Calculated properties

## Rb4CsI5 (Immm)
r²SCAN results
Debye temperature from elastic constants: 108.2 K